Computed values

| Compound | Symmetry | System | Functional | Strain-induced change in total energy [meV/atom] | Uniaxial stress σ (positive in tension) [GPa] |
|---|---|---|---|---|---|
| GaLi₂ | Cmcm | uniaxial strain ∥ [010]: -1% | PET-MAD-S 1.6 (machine-learned potential) | 0.153 | -0.347 |